Calculated properties

Calculations on Ti3Zn4Ga2 (C2/m) with r²SCAN yield a states at the Fermi level per eV per atom of its element (Ti 3d) of 1.17, a states at the Fermi level per eV per atom of its element (Zn 3d) of 0.015, a states at the Fermi level per eV per atom of its element (Ga 4s) of 0.006 and a states at the Fermi level per eV per atom of its element (Ga 4p) of 0.11.
With r²SCAN, we obtain for Ir2PdGa3 (P4/mmm) a states at the Fermi level per eV per atom of its element (Ir 5d) of 0.20, a states at the Fermi level per eV per atom of its element (Pd 4d) of 0.15, a states at the Fermi level per eV per atom of its element (Ga 4s) of 0.077 and a states at the Fermi level per eV per atom of its element (Ga 4p) of 0.12.
With r²SCAN, we obtain for LiAg (I41/amd) a states at the Fermi level per eV per atom of its element (Ag 4d) of 0.032.
With r²SCAN, we obtain for CeNiGa2 (Cmmm) a states at the Fermi level per eV per atom of its element (Ce 5d) of 0.71, a states at the Fermi level per eV per atom of its element (Ce 4f) of 1.13, a states at the Fermi level per eV per atom of its element (Ni 3d) of 0.45, a states at the Fermi level per eV per atom of its element (Ga 4s) of 0.017 and a states at the Fermi level per eV per atom of its element (Ga 4p) of 0.37.
Calculations on Y3RhIr2Zn2In (Amm2) with r²SCAN yield a states at the Fermi level per eV per atom of its element (Y 4d) of 0.68, a states at the Fermi level per eV per atom of its element (Rh 4d) of 0.39, a states at the Fermi level per eV per atom of its element (Ir 5d) of 0.40, a states at the Fermi level per eV per atom of its element (Zn 3d) of 0.012, a states at the Fermi level per eV per atom of its element (In 5s) of 0.083 and a states at the Fermi level per eV per atom of its element (In 5p) of 0.59.
With r²SCAN, we obtain for YSc2In9 (P4/mmm) a states at the Fermi level per eV per atom of its element (Y 4d) of 0.53, a states at the Fermi level per eV per atom of its element (Sc 3d) of 0.72, a states at the Fermi level per eV per atom of its element (In 5s) of 0.14 and a states at the Fermi level per eV per atom of its element (In 5p) of 0.26.
With r²SCAN, we obtain for LaMgCu (Pmma) a states at the Fermi level per eV per atom of its element (La 5d) of 1.54, a states at the Fermi level per eV per atom of its element (La 4f) of 0.16 and a states at the Fermi level per eV per atom of its element (Cu 3d) of 0.080.
Calculations on Y5RhIn2 (Pbam) with r²SCAN yield a states at the Fermi level per eV per atom of its element (Y 4d) of 0.68, a states at the Fermi level per eV per atom of its element (Rh 4d) of 0.17, a states at the Fermi level per eV per atom of its element (In 5s) of 0.013 and a states at the Fermi level per eV per atom of its element (In 5p) of 0.57.
Calculations on UNiZn (P-62m) with r²SCAN yield a states at the Fermi level per eV per atom of its element (U 6d) of 0.40, a states at the Fermi level per eV per atom of its element (U 5f) of 1.01, a states at the Fermi level per eV per atom of its element (Ni 3d) of 0.18 and a states at the Fermi level per eV per atom of its element (Zn 3d) of 0.009.
With r²SCAN, we obtain for Ca5Ag4Ge (P4/mmm) a states at the Fermi level per eV per atom of its element (Ca 3d) of 0.61, a states at the Fermi level per eV per atom of its element (Ag 4d) of 0.027, a states at the Fermi level per eV per atom of its element (Ge 4s) of 0.033 and a states at the Fermi level per eV per atom of its element (Ge 4p) of 0.46.
With r²SCAN, we obtain for Y2ScRh5Si2 (P4/mbm) a states at the Fermi level per eV per atom of its element (Y 4d) of 0.20, a states at the Fermi level per eV per atom of its element (Sc 3d) of 0.32, a states at the Fermi level per eV per atom of its element (Rh 4d) of 0.23 and a states at the Fermi level per eV per atom of its element (Si 3p) of 0.14.
Calculations on Na3Hg2F8 (C2/m) with r²SCAN yield a states at the Fermi level per eV per atom of its element (Hg 5d) of 0.87 and a states at the Fermi level per eV per atom of its element (F 2p) of 0.44.